First-principles data

r2SCAN+rVV10 shifted to the HSE06 gap predicts that CsBiSeS (R3m) has an ordinary refractive index at 589 nm of 3.35 and a refractive index for 589 nm light polarised parallel to the c-axis of 2.95.
r²SCAN gives Bi$_4$FeS$_7$ (C2/m) a bulk modulus divided by modulus of rigidity of 1.71, a longitudinal speed of sound of 3.28 km/s, a transverse sound velocity of 1.88 km/s, an average sound velocity of 2.09 km/s, a θ$_D$ of 214 K and a minimum lattice thermal conductivity κ$_{min}$ of 0.46 W/m·K.
r²SCAN gives Pd$_8$Cu$_2$In (C2/m) a cell volume per atom of 14.7 Å^3/atom.
r²SCAN gives Y$_4$Au$_5$In (P4/mmm) a Drude plasma frequency of 4.55 eV, a root mean square (RMS) electron velocity on the Fermi surface of 5.74 ×10⁵ m/s, an interconnect figure of merit ρλ of 14.7 ×10⁻¹⁶ Ω m², a minimum unscreened plasma frequency of 3.81 eV, a plasma frequency along the direction where it is highest of 4.88 eV and a product of bulk resistivity and mean free path (ρ$_{0λ}$) along the optimal axis of 12.7 ×10⁻¹⁶ Ω m².
r²SCAN predicts that Mg$_8$In$_2$Sb (C2/m) has a cell volume per atom of 22.6 Å^3/atom.
r²SCAN predicts that Hf2Co3Si5 (Cmc21) has a density of states at the Fermi level with spin-orbit coupling of 0.27 per eV per atom and a cohesion energy calculated with SO coupling of 5.53 eV/atom.
r2SCAN+rVV10 gives RbBaCrS$_4$ (P2$_1$/m) a Fermi-level DOS projected onto Ba 5d orbitals (per eV per Ba atom) of 0.084, a Fermi-level DOS projected onto Cr 3d orbitals (per eV per Cr atom) of 1.16 and a Fermi-level DOS projected onto S 3p orbitals (per eV per S atom) of 0.28.
r²SCAN predicts that YNi$_4$P$_3$ (P4/mmm) has an optical absorption per unit volume of a small spherical particle in water between 400 and 700 nm of 17 μm²/μm³ and an optical absorption per unit volume of a small spherical particle in water between 700 and 1350 nm of 8.8 μm²/μm³.
r²SCAN gives Ca$_2$InGa (Fm-3m) a N(E$_F$) of 0.43 per eV per atom.
r2SCAN+rVV10 gives ikunolite (Bi4S3) (R-3m) a 6s-projected electron count per Bi site in the occupied bands of 1.9, a centre of gravity of the occupied Bi 6s states with respect to the Fermi energy of -10.96 eV, a 6p-projected electron count per Bi site in the occupied bands of 2.6, a 3p-projected electron count per S site in the occupied bands of 4.6 and a centre of gravity of the occupied S 3p states with respect to the Fermi energy of -3.79 eV.
GW (G0W0 from r2SCAN) predicts that stillwellite-type SrBPO$_5$ has a theoretical minimum direct energy gap of 8.96 eV, a Z factor at the valence band edge of 0.82, a CBM quasiparticle weight Z of 0.87, a theoretical band gap including spin-orbit coupling of 8.96 eV and a theoretical smallest direct gap including spin–orbit coupling (SOC) of 8.96 eV.
r2SCAN+rVV10 predicts that Cs$_2$CuPdCl$_6$ (I4/mmm) has a magnetisation μ$_{0M}$ of 0.028 T and a Fermi-level spin polarization of -31 %.
r²SCAN gives Mg3Ga4Al (Pmma) an elastic shear modulus of 15.7 GPa, an elastic modulus (E) of 43.1 GPa, a Poisson ratio (ν) of 0.37, a calculated density of 4.35 g/cc, a K of 56.5 GPa and an elastic anisotropy (universal index) of 0.14.
r²SCAN predicts that Mg$_5$Pt$_2$Bi$_2$ (Cmce) has an interband part of Im ε(ω) at a photon energy of 3 eV of 9.0 and an interband part of Im ε(ω) at a photon energy of 5 eV of 4.3.
r²SCAN predicts that CrTiVTe$_4$ (Cm) has a Fermi-level DOS projected onto Cr 3d orbitals (per eV per Cr atom) of 0.27, a Fermi-level DOS projected onto Ti 3d orbitals (per eV per Ti atom) of 0.87, a Fermi-level DOS projected onto V 3d orbitals (per eV per V atom) of 0.24, a Fermi-level DOS projected onto Te 5s orbitals (per eV per Te atom) of 0.008 and a Fermi-level DOS projected onto Te 5p orbitals (per eV per Te atom) of 0.073.
r²SCAN gives InHf4SiC2 (P-6m2) a V$_{zz}$ at the C nucleus of 0.22 ×10²¹ V/m² and an asymmetry parameter η of the C EFG tensor of 0.00.
r2SCAN+rVV10 gives Fr$_2$PtH$_4$ (I4/mmm) an effective mass of electrons of 0.49 m_e.
r²SCAN predicts that CaLa$_3$Au$_4$ (I4/mmm) has a position of the reflectivity dip of 400 nm and a reflectivity at the dip of 22 %.
r²SCAN predicts that La2AgGa4Al3 (P-4m2) has a product of resistivity and electron mean free path along the least favourable axis of 56.4 ×10⁻¹⁶ Ω m².
r²SCAN predicts that TiTa2Se4 (C2/m) has a density of states at the Fermi level with spin-orbit coupling of 0.47 per eV per atom.
HSE gives Zn$_2$Pt$_2$O$_7$ (Fd-3m) a theoretical band gap of 0.00 eV.
r²SCAN gives VCu$_6$Zn$_5$ (Cmmm) a Drude plasma frequency of 3.57 eV, a root mean square (RMS) electron velocity on the Fermi surface of 4.72 ×10⁵ m/s, an interconnect figure of merit ρλ of 20.1 ×10⁻¹⁶ Ω m², a minimum unscreened plasma frequency of 3.37 eV, a plasma frequency along the direction where it is highest of 3.73 eV and a product of bulk resistivity and mean free path (ρ$_{0λ}$) along the optimal axis of 17.5 ×10⁻¹⁶ Ω m².
r2SCAN+rVV10 predicts that C$_2$H$_6$Se$_2$ (Fdd2) has a mean Bader effective charge Q$_B$ of C of -0.23 e, a mean Bader effective charge Q$_B$ of H of 0.06 e and a mean Bader effective charge Q$_B$ of Se of 0.05 e.
r2SCAN+rVV10 predicts that Ca$_2$YHfBi$_4$ (P2/m) has a Fermi-level DOS projected onto Ca 3d orbitals (per eV per Ca atom) of 0.14, a Fermi-level DOS projected onto Y 4d orbitals (per eV per Y atom) of 0.19, a Fermi-level DOS projected onto Hf 5d orbitals (per eV per Hf atom) of 0.20, a Fermi-level DOS projected onto Bi 6s orbitals (per eV per Bi atom) of 0.003 and a Fermi-level DOS projected onto Bi 6p orbitals (per eV per Bi atom) of 0.37.